DFT results

| formula | space group | case | theory | result |
|---|---|---|---|---|
| AuPdPt₂Mg₄ | #166 | - | r2SCAN+SOC | density of electronic states g(E) within roughly 0.4 eV on either side of the Fermi level 0.318 states/eV per atom |
| Ga₄Zn₂Ta | #139 | neutral Ga self-interstitial, 28-atom host supercell | DFT (r2SCAN) | density of electronic states g(E) within roughly 0.4 eV on either side of the Fermi level 0.331 states/eV per atom |
| ordered LaP₀.₅As₀.₅ | #123 | - | vdW-DF2 | density of electronic states g(E) within roughly 0.4 eV on either side of the Fermi level 0.152 states/eV per atom |
| WTa₄C₂N₃ | #156 | neutral missing N atom (site 1 of 3), 40-atom host supercell | DFT (r2SCAN) | density of electronic states g(E) within roughly 0.4 eV on either side of the Fermi level 0.268 states/eV per atom |
| Ga₂Ru₂YB | #123 | - | vdW-DF3-opt1 | density of electronic states g(E) within roughly 0.4 eV on either side of the Fermi level 0.376 states/eV per atom |
| PbTa₂K₃O₉ | #164 | Rb dopant on a K site (site 1 of 2), site fraction 1/6 | DFT (PBEsol) | density of electronic states g(E) within roughly 0.4 eV on either side of the Fermi level 0.466 states/eV per atom |
| Mg3LaAl8 | P3 | neutral Mg-on-Al antisite (site 2 of 4), 36-atom cell | hybrid DFT (HSE06) | density of electronic states g(E) within roughly 0.4 eV on either side of the Fermi level 0.362 states/eV per atom |
| In3PSb2 | P-3m1 | S substituting for P, 1 in 4 | hybrid DFT (HSE06) | density of electronic states g(E) within roughly 0.4 eV on either side of the Fermi level 0.402 states/eV per atom |
| AlCr₂C | #166 | Ga dopant on an Al site, site fraction 1/7 | hybrid DFT (HSE06) | density of electronic states g(E) within roughly 0.4 eV on either side of the Fermi level 0.240 states/eV per atom; spin polarization P close to the Fermi level 11.17 %; net magnetic moment of the simulation cell (spin only) 39.23 μB; max. atomic spin moment ms 2.778 μB |
| ScRh3Si7 | R-3c | Ga substituting for Si (9-fold site), 1 in 28 | DFT (PBEsol) | density of electronic states g(E) within roughly 0.4 eV on either side of the Fermi level 0.129 states/eV per atom |
| IrTiSr | #129 | - | OFR2 | density of electronic states g(E) within roughly 0.4 eV on either side of the Fermi level 0.899 states/eV per atom |
| ScHfN2 | P63/mmc | neutral Sc-on-Hf antisite, 32-atom cell | vdW-DF | density of electronic states g(E) within roughly 0.4 eV on either side of the Fermi level 0.266 states/eV per atom |
| NiTi₂As | #2 | P dopant on an As site, site fraction 1/8 | HSE03 | density of electronic states g(E) within roughly 0.4 eV on either side of the Fermi level 0.591 states/eV per atom |
| Bi₄Sc₅Te | #87 | neutral missing Sc atom (next to 5 Bi and 1 Te), 30-atom host supercell | DFT (r2SCAN) | density of electronic states g(E) within roughly 0.4 eV on either side of the Fermi level 0.212 states/eV per atom |
| Cu2GeS3 | Imm2 | B substituting for Ge, 1 in 5 | hybrid DFT (HSE06) | density of electronic states g(E) within roughly 0.4 eV on either side of the Fermi level 0.144 states/eV per atom |
| Nb2GaC MAX phase | P63/mmc | Fe substituting for Ga, 25% Fe | DFT (r2SCAN) | density of electronic states g(E) within roughly 0.4 eV on either side of the Fermi level 0.410 states/eV per atom; spin polarization P close to the Fermi level -4.58 %; net magnetic moment of the simulation cell (spin only) 1.613 μB; max. atomic spin moment ms 2.237 μB |
| Co2AlSi2 | P-3m1 | Be substituting for Si, 25% Be | WC | density of electronic states g(E) within roughly 0.4 eV on either side of the Fermi level 0.594 states/eV per atom |
| Cu₃AsS₄ | #215 | O dopant on a S site, site fraction 1/16 | DFT (r2SCAN) | density of electronic states g(E) within roughly 0.4 eV on either side of the Fermi level 0.337 states/eV per atom |
| PtIr₃Y₂Si₄ | #115 | neutral antisite Pt on the Si sublattice (site 3 of 3), 30-atom host supercell | DFT (r2SCAN) | density of electronic states g(E) within roughly 0.4 eV on either side of the Fermi level 0.465 states/eV per atom |
| Ba2Sr3In5Sn | P-6m2 | neutral In-on-Sr antisite (5-fold site), 33-atom cell | DFT (PBEsol) | density of electronic states g(E) within roughly 0.4 eV on either side of the Fermi level 0.518 states/eV per atom |
| ZnZr₂N | #194 | - | DFT-LDA | density of electronic states g(E) within roughly 0.4 eV on either side of the Fermi level 0.550 states/eV per atom |
| ScPdIn2 | C2/m | - | SOGGA | density of electronic states g(E) within roughly 0.4 eV on either side of the Fermi level 0.589 states/eV per atom |
| SnIr₂La₅ | #69 | - | DFT (r2SCAN) | density of electronic states g(E) within roughly 0.4 eV on either side of the Fermi level 0.902 states/eV per atom |
| Ti3CN2 | P4/nmm | - | DFT (PBEsol) | density of electronic states g(E) within roughly 0.4 eV on either side of the Fermi level 0.339 states/eV per atom; modulus of rigidity (Hill average) 205.2 GPa; Young's modulus E in the Hill approximation 498.1 GPa; c11 548.5 GPa; c12 189.4 GPa; c13 131.6 GPa |